Crystal  Symmetry  System  Theory  Strain energy per atom [meV/atom]  Mean in-plane stress σ<sub>∥</sub> (positive = tensile) [GPa]
Zn3TeO6  R3  -3.6% biaxial strain in the (0001) plane  SevenNet-l3i5 (machine-learned potential)  28.97  -11.77